First-principles data

1. monoclinic Ge1 In1 K1 O6 Si1 in C2: PBEsol ε<sub>s</sub> 8.0
2. orthorhombic C1 Co2 in Pnnm, -1.5% isotropic strain within the (001) plane: PET-OMat-S (machine-learned potential) strain energy 5.203 meV/atom, avg. in-plane stress (+ = tension) -6.252 GPa
3. TiNbNi in Fmmm: SevenNet-l3i5 (machine-learned potential) (remark: without LO-TO splitting) highest-frequency Γ mode without LO–TO splitting 309 cm-1
4. 3R-TaS<sub>2</sub>, +1% isotropic strain within the (0001) plane: rVV10 lowest ω<sub>opt</sub>(Γ) (< 0 if imaginary) 210.2 cm-1